DFT results

Y2Au4Zn3 in Cmce was studied in DFT-r2SCAN, where its L* (CIELAB colour) equals 84, its color coordinate a* equals 2, its CIELAB yellow-blue coordinate b* equals 5 and its chroma in the CIE L*a*b* colour space equals 5.
NbV4Sn in F-43m was studied in DFT-r2SCAN, where its L* (CIELAB colour) equals 81, its color coordinate a* equals -3, its CIELAB yellow-blue coordinate b* equals 4 and its chroma in the CIE L*a*b* colour space equals 5.
ordered SrGa1.5Al2.5 in Ibam was studied in DFT-r2SCAN, where its L* (CIELAB colour) equals 82, its color coordinate a* equals 1, its CIELAB yellow-blue coordinate b* equals -3 and its chroma in the CIE L*a*b* colour space equals 3.
Within DFT-r2SCAN, Ca3Ag2Sn3 in Cmcm is found to have a L* (CIELAB colour) of 78, a color coordinate a* of -4, a CIELAB yellow-blue coordinate b* of 1 and a chroma in the CIE L*a*b* colour space of 4.
SrAu6Al in R-3m was studied in DFT-r2SCAN, where its L* (CIELAB colour) equals 85, its color coordinate a* equals -1, its CIELAB yellow-blue coordinate b* equals 4 and its chroma in the CIE L*a*b* colour space equals 4.
TmPt2Si in Pnma was studied in DFT-r2SCAN, where its L* (CIELAB colour) equals 76, its color coordinate a* equals 0.00, its CIELAB yellow-blue coordinate b* equals 1 and its chroma in the CIE L*a*b* colour space equals 1.
MnIrCuGa in F-43m was studied in DFT-r2SCAN, where its L* (CIELAB colour) equals 77, its color coordinate a* equals 0.00, its CIELAB yellow-blue coordinate b* equals -1 and its chroma in the CIE L*a*b* colour space equals 1.
Within DFT-r2SCAN, CaPtGe2Si in I4mm is found to have a L* (CIELAB colour) of 74, a color coordinate a* of 6, a CIELAB yellow-blue coordinate b* of -2 and a chroma in the CIE L*a*b* colour space of 6.
Within DFT-r2SCAN, SrLaNi2As2 in P-3m1 is found to have a L* (CIELAB colour) of 69, a color coordinate a* of 10, a CIELAB yellow-blue coordinate b* of 12 and a chroma in the CIE L*a*b* colour space of 16.
Mg3RhPd in Cmcm was studied in DFT-r2SCAN, where its L* (CIELAB colour) equals 81, its color coordinate a* equals -1, its CIELAB yellow-blue coordinate b* equals 7 and its chroma in the CIE L*a*b* colour space equals 7.
Within DFT-r2SCAN, Ba2CaPdO6 in Fm-3m is found to have a L* (CIELAB colour) of 40, a color coordinate a* of -10, a CIELAB yellow-blue coordinate b* of -11 and a chroma in the CIE L*a*b* colour space of 14.
Within DFT-r2SCAN, Mg5Au6Zn in Immm is found to have a L* (CIELAB colour) of 95, a color coordinate a* of -1, a CIELAB yellow-blue coordinate b* of 0.00 and a chroma in the CIE L*a*b* colour space of 1.
AuSe2Br in Cm was studied in r2SCAN+rVV10, where its L* (CIELAB colour) equals 75, its color coordinate a* equals 1, its CIELAB yellow-blue coordinate b* equals 2 and its chroma in the CIE L*a*b* colour space equals 2.
Within DFT-r2SCAN, Sr2Cu4Al5 in Fmmm is found to have a L* (CIELAB colour) of 80, a color coordinate a* of 1, a CIELAB yellow-blue coordinate b* of 1 and a chroma in the CIE L*a*b* colour space of 2.
CaMgGa in P-62m was studied in DFT-r2SCAN, where its L* (CIELAB colour) equals 82, its color coordinate a* equals 3, its CIELAB yellow-blue coordinate b* equals 0.00 and its chroma in the CIE L*a*b* colour space equals 3.
Ce2TiReN6 in P2_1/c was studied in DFT-r2SCAN, where its L* (CIELAB colour) equals 74, its color coordinate a* equals -1, its CIELAB yellow-blue coordinate b* equals 4 and its chroma in the CIE L*a*b* colour space equals 4.
Within DFT-r2SCAN, Ta2Nb2Mn in I4/mmm is found to have a L* (CIELAB colour) of 82, a color coordinate a* of 1, a CIELAB yellow-blue coordinate b* of 2 and a chroma in the CIE L*a*b* colour space of 2.
Ba2MgGa3 in Cm was studied in DFT-r2SCAN, where its L* (CIELAB colour) equals 79, its color coordinate a* equals 0.00, its CIELAB yellow-blue coordinate b* equals -3 and its chroma in the CIE L*a*b* colour space equals 3.
Sr2Ir3AgGe4 in P-4m2 was studied in DFT-r2SCAN, where its L* (CIELAB colour) equals 79, its color coordinate a* equals -1, its CIELAB yellow-blue coordinate b* equals 10 and its chroma in the CIE L*a*b* colour space equals 10.
Within DFT-r2SCAN, VMnIrGa in I-4m2 is found to have a L* (CIELAB colour) of 79, a color coordinate a* of -3, a CIELAB yellow-blue coordinate b* of -1 and a chroma in the CIE L*a*b* colour space of 3.
Ca2RhAl in R3m was studied in r2SCAN+rVV10, where its L* (CIELAB colour) equals 77, its color coordinate a* equals 0.00, its CIELAB yellow-blue coordinate b* equals -2 and its chroma in the CIE L*a*b* colour space equals 2.
Within DFT-r2SCAN, VZnAl2 in P4/mmm is found to have a L* (CIELAB colour) of 75, a color coordinate a* of 3, a CIELAB yellow-blue coordinate b* of 2 and a chroma in the CIE L*a*b* colour space of 4.
MgZr2Rh4Zn in R-3m was studied in DFT-r2SCAN, where its L* (CIELAB colour) equals 71, its color coordinate a* equals -1, its CIELAB yellow-blue coordinate b* equals -6 and its chroma in the CIE L*a*b* colour space equals 6.
YbMgGa4 in P-6m2 was studied in DFT-r2SCAN, where its L* (CIELAB colour) equals 83, its color coordinate a* equals -3, its CIELAB yellow-blue coordinate b* equals -5 and its chroma in the CIE L*a*b* colour space equals 5.
Rh2CuZn in P4/mmm was studied in DFT-r2SCAN, where its L* (CIELAB colour) equals 79, its color coordinate a* equals 1, its CIELAB yellow-blue coordinate b* equals -1 and its chroma in the CIE L*a*b* colour space equals 1.
LaMg5Cu2 in Immm was studied in DFT-r2SCAN, where its L* (CIELAB colour) equals 88, its color coordinate a* equals -2, its CIELAB yellow-blue coordinate b* equals 11 and its chroma in the CIE L*a*b* colour space equals 12.
Within DFT-r2SCAN, La2AgGa10 in I4/mmm is found to have a L* (CIELAB colour) of 83, a color coordinate a* of 1, a CIELAB yellow-blue coordinate b* of -1 and a chroma in the CIE L*a*b* colour space of 1.
Zr3Ag2Zn in P4/mmm was studied in DFT-r2SCAN, where its L* (CIELAB colour) equals 78, its color coordinate a* equals 2, its CIELAB yellow-blue coordinate b* equals 7 and its chroma in the CIE L*a*b* colour space equals 7.
Within DFT-r2SCAN, Sr2Pd4PtGe3 in P-4m2 is found to have a L* (CIELAB colour) of 81, a color coordinate a* of -4, a CIELAB yellow-blue coordinate b* of 10 and a chroma in the CIE L*a*b* colour space of 10.
Within DFT-r2SCAN, SrCdSi in P6_3/mmc is found to have a L* (CIELAB colour) of 79, a color coordinate a* of 0.00, a CIELAB yellow-blue coordinate b* of 10 and a chroma in the CIE L*a*b* colour space of 10.
Within DFT-r2SCAN, MgPt2Al9 in I4_1/amd is found to have a L* (CIELAB colour) of 85, a color coordinate a* of 1, a CIELAB yellow-blue coordinate b* of -1 and a chroma in the CIE L*a*b* colour space of 2.
Cu6Se2S in C2/m was studied in DFT-r2SCAN, where its L* (CIELAB colour) equals 71, its color coordinate a* equals -5, its CIELAB yellow-blue coordinate b* equals 4 and its chroma in the CIE L*a*b* colour space equals 7.